Relaxed structures from a DFT study of Si on Se's site in MgZn3Se4 (P-43m)

They can include metastable forms and reference structures, such as a clean host or a free molecule. Learned potentials proposed many of the starting structures, and made any amorphous part.

A periodic cell (Mg6Se23SiZn18, charge -2), relaxed in HSE06:
48
Lattice="-5.7376 -5.7376 5.7376 -5.7376 5.7376 5.7376 -5.7376 0 -11.4751" pbc="T T T"
Zn -8.567 0.017 -8.618
Se -7.217 1.501 -7.205
Mg -5.727 0.019 -5.802
Mg -11.454 -5.725 -5.729
Mg -11.459 -0.033 -5.727
Zn -8.595 2.863 -5.729
Zn -8.703 -2.954 -5.624
Si -10.042 -4.294 -4.311
Se -7.152 -1.404 -4.281
Se -10.002 1.454 -4.271
Zn -11.357 -2.951 -2.979
Zn -5.78 -2.842 -2.856
Zn -8.597 -0.028 -2.861
Zn -2.871 0.005 -2.899
Zn -5.724 2.849 -2.901
Zn -11.459 2.862 -2.866
Zn -14.342 0.017 -2.832
Se -4.254 -1.468 -1.468
Se -12.926 1.497 -1.48
Se -7.183 1.463 -1.457
Se -7.173 -4.269 -1.433
Se -10.021 -1.4 -1.419
Se -9.983 4.234 -1.444
Zn -8.594 -2.835 -0.044
Mg -11.526 0.021 0.022
Mg -5.725 -0.008 -0.008
Zn -8.628 2.839 0.007
Se -9.987 -4.269 1.425
Se -4.253 1.464 1.424
Se -12.924 -1.496 1.491
Se -7.198 -1.448 1.473
Se -10.028 1.467 1.502
Se -7.2 4.243 1.465
Zn -14.468 0.09 2.756
Zn -5.724 -2.837 2.905
Zn -8.615 -0.001 2.876
Zn -5.713 2.836 2.856
Se -7.228 -4.274 4.231
Se -4.242 -1.419 4.237
Se -4.284 4.232 4.245
Se -10.012 -1.473 4.273
Se -7.199 1.453 4.277
Zn -8.56 -2.844 5.738
Mg -11.48 0 5.747
Zn -8.616 2.845 5.759
Se -7.233 -1.423 7.22
Se -10.037 1.463 7.223
Se -7.218 4.236 7.184

A periodic cell (Mg6Se23SiZn18, charge -1, net moment 1 μB), relaxed in HSE06:
48
Lattice="-5.7376 -5.7376 5.7376 -5.7376 5.7376 5.7376 -5.7376 0 -11.4751" pbc="T T T"
Se -7.178 -1.448 -10.01
Se -7.244 1.476 -7.181
Zn -8.69 -2.96 -5.765
Mg -5.739 -0.001 -5.763
Mg -11.461 -5.674 -5.715
Mg -11.466 -0.019 -5.73
Zn -8.601 2.874 -5.71
Se -7.199 -1.464 -4.302
Se -10.001 1.456 -4.272
Si -9.905 -4.188 -4.182
Zn -11.509 -2.975 -2.974
Zn -5.772 -2.86 -2.87
Zn -14.345 0.026 -2.857
Zn -8.603 -0.044 -2.87
Zn -2.855 0.001 -2.875
Zn -5.722 2.831 -2.886
Zn -11.437 2.874 -2.867
Se -7.189 -4.292 -1.46
Se -10.043 -1.474 -1.481
Se -4.265 -1.462 -1.473
Se -7.195 1.444 -1.466
Se -12.907 1.48 -1.506
Se -15.746 -1.441 -1.439
Se -9.984 4.238 -1.427
Zn -8.609 -2.862 -0.052
Mg -11.49 -0.005 -0.011
Mg -5.725 0.004 0.003
Zn -8.607 2.833 0.014
Se -9.984 -4.285 1.443
Se -7.221 -1.451 1.447
Se -12.898 -1.499 1.479
Se -10.025 1.457 1.483
Se -4.266 1.49 1.454
Se -7.194 4.261 1.467
Zn -14.411 -0.009 2.792
Zn -5.74 -2.83 2.858
Zn -8.609 0.006 2.871
Zn -2.859 0.02 2.861
Zn -5.716 2.882 2.886
Se -4.27 -1.432 4.226
Se -7.201 -4.245 4.265
Se -10.025 -1.46 4.258
Se -7.193 1.472 4.279
Zn -8.603 -2.833 5.728
Mg -11.471 0.011 5.745
Zn -8.592 2.884 5.744
Se -7.247 -1.432 7.203
Se -10.014 1.489 7.207

A periodic cell (Mg6Se23SiZn18), relaxed in HSE06:
48
Lattice="-5.7376 -5.7376 5.7376 -5.7376 5.7376 5.7376 -5.7376 0 -11.4751" pbc="T T T"
Se -7.016 -1.303 -10.11
Se -7.158 1.432 -7.189
Zn -8.948 -3.199 -6.283
Mg -11.21 -5.474 -5.784
Mg -5.967 -0.237 -5.677
Mg -11.46 -0.044 -5.747
Zn -8.549 2.848 -5.734
Se -4.421 1.295 -4.259
Se -9.973 1.42 -4.3
Si -9.527 -3.819 -4.058
Se -7.683 -1.929 -4.122
Zn -11.38 2.934 -2.966
Zn -11.371 -2.864 -2.874
Zn -2.891 -0.041 -2.853
Zn -5.772 2.794 -2.846
Zn -5.824 -2.954 -2.697
Zn -8.752 -0.081 -2.748
Se -12.835 1.451 -1.636
Se -4.311 -1.464 -1.423
Se -15.682 -1.436 -1.448
Se -7.27 1.409 -1.442
Se -10.03 4.304 -1.432
Se -10.141 -1.42 -1.262
Se -7.19 -4.333 -1.231
Mg -5.783 -0.004 0.045
Zn -8.646 2.863 0.017
Zn -8.744 -2.936 0.073
Mg -11.607 0.08 0.13
Se -4.274 1.498 1.445
Se -7.318 -1.459 1.45
Se -10.07 1.516 1.543
Se -7.209 4.233 1.503
Se -12.964 -1.504 1.551
Zn -5.801 -2.845 2.763
Zn -2.784 0.059 2.772
Zn -8.648 0.026 2.903
Zn -14.308 0.097 2.899
Zn -5.715 2.876 2.913
Se -4.312 -1.377 4.072
Se -7.174 -4.272 4.235
Se -10.04 -1.496 4.262
Se -7.188 1.469 4.298
Zn -8.596 -2.874 5.693
Zn -8.523 2.949 5.747
Mg -11.4 -0.058 5.849
Se -7.185 -1.519 7.172
Se -9.943 1.513 7.206
Zn -8.551 -0.045 8.53

A periodic cell (Mg6Se23SiZn18, charge +4), relaxed in DD-RSH-CAM:
48
Lattice="-5.7376 -5.7376 5.7376 -5.7376 5.7376 5.7376 -5.7376 0 -11.4751" pbc="T T T"
Se -7.326 -1.499 -9.849
Se -7.227 1.465 -7.142
Zn -8.277 -2.358 -6.059
Mg -5.629 0.103 -5.752
Mg -11.472 0.08 -5.7
Zn -8.558 2.813 -5.59
Se -7.084 -1.369 -4.277
Se -10.002 1.462 -4.199
Zn -11.334 3.02 -2.957
Zn -2.905 0.04 -2.83
Zn -8.524 0.052 -2.849
Zn -5.526 2.781 -2.695
Zn -11.811 -2.531 -2.556
Se -9.812 4.468 -1.603
Se -9.936 -1.485 -1.514
Se -4.279 -1.463 -1.448
Se -7.137 1.476 -1.439
Se -12.944 1.435 -1.337
Se -15.606 -1.284 -1.235
Zn -8.59 -2.862 0.011
Mg -11.254 0.01 0.038
Mg -5.703 -0.001 0.022
Zn -8.444 2.939 -0.006
Zn -14.58 0.351 0.314
Se -7.18 -1.462 1.426
Se -9.887 1.55 1.41
Se -9.954 -4.243 1.458
Se -4.279 1.536 1.465
Se -7.177 4.395 1.491
Se -12.765 -1.473 1.61
Si -14.224 0.025 2.702
Zn -5.923 2.752 2.714
Zn -5.787 -2.872 2.848
Zn -8.528 0.039 2.84
Zn -11.369 2.883 2.79
Zn -2.99 0.096 2.912
Se -12.982 1.397 4.099
Se -7.238 -4.208 4.307
Se -9.925 -1.378 4.278
Se -4.376 -1.415 4.282
Se -7.193 1.521 4.332
Mg -6.267 5.34 5.444
Mg -11.464 -0.014 5.683
Zn -8.622 -2.802 5.765
Zn -8.686 2.849 5.768
Se -7.218 -1.378 7.198
Se -10.101 1.476 7.187
Zn -8.644 0.099 8.504

A periodic cell (Mg6Se23SiZn18, charge +3, net moment 1 μB), relaxed in DD-RSH-CAM:
48
Lattice="-5.7376 -5.7376 5.7376 -5.7376 5.7376 5.7376 -5.7376 0 -11.4751" pbc="T T T"
Se -6.805 -1.019 -9.739
Si -5.067 0.325 -8.879
Se -7.366 1.469 -6.969
Zn -8.333 -2.539 -6.101
Mg -11.467 -0.018 -5.702
Zn -8.707 2.978 -5.601
Mg -5.845 0.082 -5.517
Se -12.818 -1.579 -4.274
Se -7.279 -1.519 -4.225
Se -10.056 1.479 -4.249
Zn -8.668 0.01 -2.86
Zn -2.846 0.054 -2.928
Zn -11.398 2.792 -2.767
Zn -11.598 -2.954 -2.644
Se -7.154 -4.221 -1.464
Se -15.647 -1.457 -1.548
Se -10.018 -1.513 -1.498
Se -4.263 -1.399 -1.53
Se -12.929 1.427 -1.474
Se -7.205 1.49 -1.532
Se -10.101 4.497 -1.437
Mg -5.749 0.02 -0.066
Zn -8.607 -2.849 -0.013
Mg -11.398 0 -0.042
Zn -8.367 2.755 0.157
Se -12.819 -1.482 1.414
Se -7.176 -1.436 1.38
Se -9.987 1.483 1.416
Se -4.276 1.486 1.357
Se -9.987 -4.227 1.464
Se -7.128 4.346 1.466
Zn -5.724 -2.841 2.734
Zn -8.554 -0.011 2.81
Zn -11.432 2.869 2.824
Zn -5.668 2.88 2.802
Zn -11.383 -2.84 2.912
Zn -14.006 -0.06 2.87
Zn -2.993 0.2 2.934
Se -7.201 -4.165 4.18
Se -4.329 -1.421 4.195
Se -7.09 1.439 4.217
Se -9.962 -1.391 4.272
Zn -8.851 2.584 5.347
Mg -5.916 5.573 5.287
Zn -8.59 -2.815 5.712
Mg -11.427 0.036 5.721
Se -9.922 1.477 7.18
Zn -8.495 -0.043 8.484

A periodic cell (Mg6Se23SiZn18, charge +2), relaxed in DD-RSH-CAM:
48
Lattice="-5.7376 -5.7376 5.7376 -5.7376 5.7376 5.7376 -5.7376 0 -11.4751" pbc="T T T"
Se -7.288 1.307 -7.231
Zn -8.312 -2.49 -6.125
Zn -8.62 2.741 -5.849
Mg -11.495 0.006 -5.669
Mg -5.761 0.068 -5.651
Se -7.23 -1.446 -4.273
Se -10.033 1.541 -4.276
Se -12.742 -1.592 -4.159
Zn -5.77 -2.864 -2.893
Zn -8.562 0.14 -2.92
Zn -11.436 2.99 -2.905
Zn -2.893 0 -2.842
Si -9.516 -4.827 -2.606
Zn -11.329 -3.013 -2.554
Se -7.422 -4.262 -1.549
Se -4.339 -1.46 -1.46
Se -9.858 -1.354 -1.503
Se -12.882 1.485 -1.503
Se -7.19 1.583 -1.486
Se -9.983 4.522 -1.523
Se -15.649 -1.376 -1.44
Mg -11.27 0.109 -0.107
Mg -5.759 0.074 -0.034
Zn -8.512 3.005 0.016
Zn -8.575 -2.73 0.078
Se -12.506 -1.786 1.043
Zn -14.141 -0.218 1.435
Se -9.971 1.582 1.434
Se -4.295 1.555 1.399
Se -9.941 -4.257 1.462
Se -7.134 -1.39 1.486
Se -1.509 -1.445 1.452
Se -7.151 4.349 1.517
Zn -5.719 -2.916 2.801
Zn -2.991 0.024 2.755
Zn -8.551 0.098 2.852
Zn -5.693 2.901 2.888
Zn -11.307 -2.867 2.957
Se -4.365 -1.423 4.228
Se -7.228 -4.201 4.264
Se -9.95 -1.347 4.288
Se -7.143 1.505 4.303
Mg -5.973 5.566 5.503
Mg -11.555 0.021 5.667
Zn -8.641 2.859 5.697
Zn -8.551 -2.756 5.786
Se -10.011 1.418 7.14
Zn -8.514 -0.021 8.489

A periodic cell (Mg6Se23SiZn18, charge +1, net moment 1 μB), relaxed in DD-RSH-CAM:
48
Lattice="-5.7376 -5.7376 5.7376 -5.7376 5.7376 5.7376 -5.7376 0 -11.4751" pbc="T T T"
Se -7.245 -1.422 -9.914
Se -10.074 -1.582 -7.052
Se -7.435 1.402 -7.065
Mg -5.636 0.091 -5.854
Zn -8.769 2.919 -5.654
Zn -8.431 -2.847 -5.649
Mg -11.609 -5.569 -5.539
Se -6.974 -1.401 -4.335
Se -10.079 1.416 -4.217
Si -9.844 -3.683 -3.686
Zn -12.131 -3.185 -3.14
Zn -8.496 -0.034 -2.993
Zn -2.86 0.008 -2.876
Zn -5.747 2.853 -2.926
Zn -11.484 2.886 -2.828
Se -9.884 -1.899 -1.923
Se -9.935 4.347 -1.564
Se -4.246 -1.458 -1.475
Se -7.196 1.435 -1.512
Se -12.899 1.419 -1.426
Se -15.886 -1.31 -1.284
Mg -11.391 -0.203 -0.222
Zn -8.583 2.874 -0.055
Zn -8.471 -2.938 -0.048
Mg -5.722 0.01 -0.022
Se -9.998 1.35 1.282
Se -9.958 -4.237 1.413
Se -12.903 -1.457 1.363
Se -7.196 -1.445 1.427
Se -4.339 1.474 1.528
Se -7.206 4.27 1.459
Zn -8.608 0.012 2.831
Zn -11.33 2.83 2.784
Zn -5.793 -2.862 2.887
Zn -14.125 0.054 2.875
Zn -3.041 -0.081 2.962
Zn -5.78 2.921 2.952
Se -10.054 -1.456 4.203
Se -7.248 -4.238 4.328
Se -7.223 1.45 4.3
Se -12.723 1.455 4.288
Zn -8.749 -2.857 5.712
Mg -11.392 -0.053 5.799
Mg -5.802 -0.03 5.784
Zn -8.596 2.892 5.753
Se -7.438 -1.367 7.187
Se -10.036 1.517 7.229
Zn -8.734 0.071 8.712

A periodic cell (Mg6Se23SiZn18, net moment 2 μB), relaxed in DD-RSH-CAM:
48
Lattice="-5.7376 -5.7376 5.7376 -5.7376 5.7376 5.7376 -5.7376 0 -11.4751" pbc="T T T"
Se -7.219 -1.453 -9.99
Se -10.008 -1.525 -7.138
Se -7.282 1.438 -7.146
Mg -5.725 0.017 -5.765
Zn -8.478 -2.962 -5.749
Mg -11.483 -0.028 -5.724
Zn -8.648 2.879 -5.722
Se -7.162 -1.447 -4.288
Se -10.019 1.444 -4.28
Si -9.976 -4.158 -4.192
Zn -11.608 -2.959 -2.901
Zn -5.71 -2.846 -2.879
Zn -8.61 -0.027 -2.873
Zn -2.863 -0.002 -2.876
Zn -5.718 2.839 -2.875
Zn -11.438 2.887 -2.897
Se -7.17 -4.247 -1.463
Se -10.035 -1.498 -1.507
Se -4.264 -1.448 -1.452
Se -12.858 1.434 -1.523
Se -7.202 1.454 -1.472
Se -9.984 4.326 -1.511
Zn -8.617 -2.845 -0.02
Mg -11.428 -0.012 -0.031
Mg -5.741 0.008 0
Mg -0.081 0.005 -0.005
Zn -8.599 2.885 -0.024
Se -9.994 -4.283 1.443
Se -12.877 -1.496 1.415
Se -10.003 1.474 1.442
Se -7.201 -1.452 1.455
Se -4.291 1.456 1.478
Se -7.191 4.279 1.455
Zn -14.205 -0.021 2.827
Zn -5.743 -2.853 2.873
Zn -8.604 0.012 2.862
Zn -2.913 -0.026 2.909
Zn -5.74 2.877 2.883
Se -7.222 -4.248 4.275
Se -10.027 -1.451 4.263
Se -7.191 1.455 4.287
Zn -8.639 -2.853 5.745
Mg -11.472 0.005 5.735
Zn -8.603 2.867 5.739
Se -7.257 -1.438 7.199
Se -10.031 1.477 7.196
Zn -8.632 0.02 8.611
Se -10.041 -1.423 10.043

A periodic cell (Mg6Se23SiZn18, charge -2), relaxed in DD-RSH-CAM:
48
Lattice="-5.7376 -5.7376 5.7376 -5.7376 5.7376 5.7376 -5.7376 0 -11.4751" pbc="T T T"
Zn -8.561 0.022 -8.622
Se -7.214 1.5 -7.194
Mg -5.725 0.021 -5.805
Mg -11.458 -0.034 -5.727
Zn -8.598 2.87 -5.725
Zn -8.696 -2.945 -5.629
Si -10.049 -4.299 -4.318
Se -7.144 -1.395 -4.291
Se -10.008 1.449 -4.277
Zn -11.362 -2.942 -2.972
Zn -5.783 -2.844 -2.858
Zn -8.599 -0.028 -2.864
Zn -2.874 0.004 -2.902
Zn -5.721 2.846 -2.898
Zn -11.456 2.869 -2.869
Zn -14.344 0.022 -2.825
Se -4.262 -1.465 -1.464
Se -12.914 1.497 -1.477
Se -7.178 1.454 -1.453
Se -7.165 -4.28 -1.425
Se -10.031 -1.392 -1.41
Se -9.985 4.238 -1.434
Zn -8.595 -2.837 -0.047
Mg -17.196 0.008 0.004
Mg -11.529 0.024 0.024
Mg -5.725 -0.01 -0.008
Zn -8.626 2.835 0.009
Se -9.992 -4.274 1.418
Se -4.257 1.457 1.417
Se -12.914 -1.492 1.49
Se -7.192 -1.445 1.466
Se -10.034 1.46 1.499
Se -7.194 4.246 1.46
Zn -14.46 0.089 2.764
Zn -5.723 -2.838 2.909
Zn -8.615 -0.002 2.876
Zn -5.715 2.831 2.854
Se -7.227 -4.283 4.232
Se -4.245 -1.407 4.239
Se -4.293 4.233 4.247
Se -10.016 -1.47 4.281
Se -7.194 1.444 4.282
Zn -8.556 -2.846 5.739
Mg -11.478 -0.004 5.749
Zn -8.619 2.84 5.756
Se -7.231 -1.411 7.217
Se -10.044 1.456 7.219
Se -7.217 4.237 7.174

A periodic cell (Mg6Se23SiZn18, charge -1, net moment 1 μB), relaxed in DD-RSH-CAM:
48
Lattice="-5.7376 -5.7376 5.7376 -5.7376 5.7376 5.7376 -5.7376 0 -11.4751" pbc="T T T"
Se -7.173 -1.443 -10.019
Se -7.242 1.468 -7.167
Zn -8.68 -2.95 -5.778
Mg -5.739 -0.001 -5.762
Mg -11.464 -5.673 -5.717
Mg -11.466 -0.017 -5.73
Zn -8.604 2.878 -5.707
Se -7.194 -1.458 -4.31
Se -10.007 1.449 -4.277
Si -9.911 -4.194 -4.188
Zn -11.523 -2.966 -2.966
Zn -5.774 -2.861 -2.871
Zn -14.347 0.031 -2.853
Zn -8.604 -0.043 -2.871
Zn -2.856 0.001 -2.876
Zn -5.719 2.828 -2.883
Zn -11.435 2.878 -2.87
Se -7.182 -4.299 -1.453
Se -10.051 -1.469 -1.477
Se -4.272 -1.457 -1.467
Se -7.19 1.436 -1.46
Se -12.894 1.473 -1.505
Se -15.755 -1.434 -1.432
Se -9.989 4.24 -1.414
Zn -8.61 -2.863 -0.054
Mg -11.488 -0.005 -0.011
Mg -5.726 0.003 0.003
Zn -8.604 2.83 0.017
Se -9.988 -4.292 1.437
Se -7.216 -1.446 1.44
Se -4.272 1.484 1.446
Se -12.885 -1.497 1.472
Se -10.031 1.449 1.478
Se -7.186 4.266 1.462
Zn -14.399 -0.019 2.804
Zn -5.741 -2.83 2.858
Zn -8.609 0.006 2.871
Zn -2.856 0.024 2.858
Zn -5.716 2.881 2.886
Se -4.278 -1.42 4.226
Se -7.197 -4.252 4.268
Se -10.03 -1.455 4.265
Se -7.188 1.465 4.283
Zn -8.603 -2.834 5.728
Mg -11.471 0.009 5.745
Zn -8.593 2.881 5.743
Se -7.247 -1.419 7.195
Se -10.021 1.482 7.201

A periodic cell (Mg6Se23SiZn18), relaxed in HSE06:
48
Lattice="-5.7376 -5.7376 5.7376 -5.7376 5.7376 5.7376 -5.7376 0 -11.4751" pbc="T T T"
Se -7.186 -1.435 -9.944
Se -7.391 1.443 -7.117
Mg -5.611 0.077 -5.878
Mg -11.497 -0.042 -5.709
Zn -8.713 2.924 -5.652
Zn -8.606 -2.85 -5.622
Mg -11.511 -5.481 -5.478
Se -6.979 -1.42 -4.38
Se -10.041 1.423 -4.229
Si -9.799 -3.817 -3.788
Zn -12.026 -3.213 -3.219
Zn -8.487 -0.083 -3.016
Zn -5.744 2.841 -2.954
Zn -2.839 -0.015 -2.881
Zn -14.421 0.064 -2.757
Zn -11.469 2.855 -2.804
Se -9.865 -1.93 -1.943
Se -4.229 -1.491 -1.499
Se -7.171 1.399 -1.54
Se -9.906 4.234 -1.488
Se -12.918 1.446 -1.405
Se -15.85 -1.32 -1.29
Mg -11.411 -0.237 -0.227
Zn -8.456 -2.958 -0.089
Mg -5.688 -0.006 -0.026
Zn -8.556 2.799 -0.037
Se -9.993 1.326 1.307
Se -9.928 -4.252 1.414
Se -7.196 -1.462 1.413
Se -12.928 -1.445 1.427
Se -4.31 1.503 1.506
Se -7.189 4.239 1.459
Zn -8.594 -0.001 2.826
Zn -11.376 2.813 2.768
Zn -5.771 -2.854 2.866
Zn -2.97 -0.043 2.9
Zn -14.311 0.1 2.898
Zn -5.745 2.926 2.959
Se -10.033 -1.476 4.188
Se -7.212 -4.25 4.299
Se -4.304 -1.503 4.3
Se -12.714 1.413 4.289
Se -7.207 1.446 4.286
Zn -8.701 -2.861 5.684
Mg -11.372 -0.059 5.8
Zn -8.564 2.892 5.753
Se -7.412 -1.383 7.181
Se -9.991 1.512 7.235

A periodic cell (Mg6Se23SiZn18), relaxed in DD-RSH-CAM:
48
Lattice="-5.7376 -5.7376 5.7376 -5.7376 5.7376 5.7376 -5.7376 0 -11.4751" pbc="T T T"
Se -7.01 -1.289 -10.111
Se -7.153 1.425 -7.18
Zn -8.946 -3.193 -6.303
Mg -11.212 -5.474 -5.789
Mg -5.976 -0.248 -5.673
Mg -11.456 -0.04 -5.747
Zn -8.551 2.848 -5.738
Se -4.436 1.281 -4.257
Se -9.965 1.412 -4.304
Si -9.527 -3.825 -4.057
Se -7.689 -1.936 -4.142
Zn -11.374 2.932 -2.974
Zn -11.383 -2.851 -2.861
Zn -2.889 -0.042 -2.854
Zn -8.751 -0.09 -2.752
Zn -5.769 2.796 -2.843
Zn -5.832 -2.944 -2.701
Se -12.821 1.451 -1.631
Se -7.266 1.404 -1.451
Se -4.318 -1.456 -1.417
Se -15.682 -1.428 -1.449
Se -10.04 4.294 -1.423
Se -10.149 -1.415 -1.252
Se -7.182 -4.331 -1.218
Mg -5.789 -0.003 0.046
Zn -8.639 2.859 0.017
Zn -8.755 -2.944 0.076
Mg -11.608 0.08 0.137
Se -7.319 -1.458 1.449
Se -4.287 1.493 1.438
Se -12.966 -1.507 1.548
Se -10.078 1.526 1.538
Se -7.199 4.231 1.505
Zn -5.8 -2.842 2.758
Zn -2.783 0.073 2.769
Zn -8.652 0.033 2.898
Zn -14.297 0.084 2.923
Zn -5.714 2.871 2.922
Se -4.316 -1.362 4.065
Se -7.171 -4.272 4.232
Se -10.033 -1.493 4.267
Se -7.189 1.459 4.304
Zn -8.597 -2.882 5.694
Zn -8.52 2.954 5.746
Mg -11.395 -0.06 5.851
Se -7.184 -1.514 7.161
Se -9.938 1.512 7.203
Zn -8.543 -0.039 8.53

A periodic cell (Mg6Se23SiZn18, charge +3, atomic moments summing to 0.5 μB), relaxed in r2SCAN:
48
Lattice="-5.7376 -5.7376 5.7376 -5.7376 5.7376 5.7376 -5.7376 0 -11.4751" pbc="T T T"
Se -7.329 -1.516 -9.865
Se -7.29 1.454 -7.161
Zn -8.645 -2.562 -5.816
Mg -5.726 0.012 -5.755
Zn -8.509 2.783 -5.525
Se -7.211 -1.451 -4.282
Se -10.039 1.451 -4.206
Zn -11.274 3.096 -2.989
Zn -8.559 0.023 -2.855
Zn -2.913 0.021 -2.846
Zn -5.594 2.736 -2.739
Zn -11.857 -2.521 -2.488
Se -9.926 4.42 -1.559
Se -7.21 -4.251 -1.539
Se -9.938 -1.538 -1.527
Se -4.281 -1.461 -1.461
Se -7.212 1.473 -1.436
Se -12.916 1.396 -1.272
Se -15.475 -1.069 -0.992
Mg -0.489 -0.233 -0.185
Zn -8.594 -2.943 0.018
Mg -5.756 -0.024 0.006
Zn -8.615 2.936 -0.049
Mg -11.255 -0.096 0.084
Si -14.636 0.724 0.357
Se -9.999 -4.314 1.454
Se -12.691 -1.632 1.507
Se -7.244 -1.471 1.459
Se -9.957 1.538 1.465
Se -4.299 1.515 1.485
Se -7.238 4.351 1.452
Zn -6.105 2.616 2.586
Zn -14.081 -0.07 2.743
Zn -5.801 -2.858 2.845
Zn -8.622 0.003 2.861
Zn -2.977 0.061 2.904
Zn -11.455 2.869 2.857
Se -4.389 -1.402 4.243
Se -7.288 -4.18 4.282
Se -10.001 -1.429 4.284
Se -7.249 1.485 4.33
Mg -11.487 0.029 5.701
Zn -8.687 -2.807 5.75
Mg -5.778 0.045 5.778
Zn -8.704 2.858 5.753
Se -7.273 -1.421 7.233
Se -10.059 1.483 7.243
Zn -8.576 0.132 8.545

A periodic cell (Mg6Se23SiZn18, charge +1, atomic moments summing to 0.5 μB), relaxed in r2SCAN:
48
Lattice="-5.7376 -5.7376 5.7376 -5.7376 5.7376 5.7376 -5.7376 0 -11.4751" pbc="T T T"
Zn -8.596 -0.014 -8.614
Se -7.108 1.46 -7.321
Se -10.007 -1.479 -7.2
Se -9.975 4.249 -7.203
Mg -5.629 0.073 -5.804
Zn -8.564 2.757 -5.827
Zn -8.57 -2.724 -5.663
Mg -11.377 5.639 -5.626
Se -12.913 -1.45 -4.265
Se -7.161 -1.271 -4.3
Se -10.024 1.475 -4.294
Se -12.953 4.222 -4.245
Si -9.418 -4.098 -3.672
Zn -5.753 -2.732 -2.948
Zn -11.36 -2.724 -2.849
Zn -2.798 -0.017 -2.802
Zn -8.612 0.092 -2.848
Zn -11.568 2.758 -2.845
Zn -5.657 2.757 -2.819
Se -7.614 -4.123 -1.871
Se -4.276 -1.466 -1.462
Se -10.036 -1.278 -1.39
Se -13.092 1.457 -1.425
Se -7.169 1.452 -1.411
Se -10.08 4.064 -1.394
Zn -8.675 -2.754 -0.003
Mg -5.717 -0.022 0.048
Mg -11.594 0.068 0.079
Zn -8.587 2.784 0.078
Se -12.851 -1.685 1.419
Se -9.897 -4.285 1.485
Se -7.196 -1.501 1.493
Se -10.05 1.465 1.538
Se -4.253 1.47 1.483
Se -7.205 4.28 1.451
Zn -14.662 -0.609 2.538
Zn -5.724 -2.922 2.879
Zn -8.606 -0.015 2.884
Zn -5.736 2.865 2.858
Se -7.209 1.47 4.245
Se -10.006 -1.48 4.281
Se -7.109 -4.299 4.385
Mg -11.621 0.002 5.576
Mg -5.744 0.011 5.71
Zn -8.618 2.841 5.707
Zn -8.585 -2.869 5.77
Se -10.099 1.429 7.1
Zn -8.666 -0.006 8.544
